Simulation summary

We ran ωB97M-V//ωB97X-D3(BJ) on gaseous Mo(allyl)(CO)2 (name: (allyl)dicarbonylmolybdenum) (remark: a ground state's spin is unsure) and found that its ground-state multiplicity is 2.
When Cl_Cu at the (111) extrinsic stacking fault in copper (Fm3̄m) is calculated with RPBE on r²SCAN geometries (remark: not checked against measurements), the segregation energy at the site closest to the fault plane (negative = bound) is -0.116 eV.
We ran TASK on r²SCAN geometries on As-doped SnO₂ (P42/mnm, 4.17% of Sn sites substituted, 1.1×10²¹ cm⁻³) (periodic array of neutral dopants, at the undoped r2SCAN lattice, no spin-orbit coupling) (remark: the same calculation in HSE06 missed its lab check) and found that its Burstein–Moss shift of the undoped host at the same electron concentration in the rigid-band approximation is 1.405 eV, its rigid-band conductivity effective mass of the pure host at the same free-electron density is 0.414 mₑ and its unscreened Drude plasma frequency of the pure host with equivalent rigid-band electron doping is 1.96 eV.
We ran DFT (r2SCAN) on Mn at the Al position (MnAl) in copper dialuminide (I4/mcm) and found that its ΔV_rel, 192-site supercell is -1.1 Å^3, its nearest defect atom–Cu distance is 2.63 Å, its Δr(Mn), displacement of the defect atom from the site centre is 0.08 Å, its QTAIM charge of the Mn defect atom is 0.32 e and its on-site magnetic moment of the Mn point defect, component along the net moment of the supercell is 3.78 μB.